Computed values

rev-vdW-DF2 run on atomic H adsorbed on Ir(111) precovered with 4.8 I per nm², 1.03 nm² cell finished: d(H_ads–Ir_surf), shortest = 1.60 angstrom